DFT results

Mg2Sc2MoWO8 (C2/m), at 5 GPa; HSE06 (remark: not the ground state); net moment 0.00 μB per atom
2H-NbSe2 (P63/mmc, No. 194); GFN1-xTB (tight binding); lowest optical phonon at the zone centre (negative if imaginary) -33.06 cm⁻¹
tetragonal Hf4PtPd (P4/mmm, No. 123), ε_[001] = +2.4%, uniaxial; LDA (remark: doubtful); energy relative to the unstrained cell 3.000 meV/atom
Ga2Al5P4Bi3 (R3m); PET-OMat-S (machine-learned potential); bulk modulus 53 GPa